Computed values

1. BeZn2HgSe4 (I-42m), carriers: electrons: PBEsol, with HSE06's band energies share of electron resistivity from LA and TA phonon scattering (nearest 5%) 0.00 %, DOS effective mass m*_d of electrons with HSE06 band energies 0.15 m_e